Computed values

At the B3LYP-D3(BJ) level, SiMe(tBu)(iPr)(OMe), 240 °C shows a saddle energy on oxide of 0.97 eV and a reaction energy on oxide of -0.45 eV.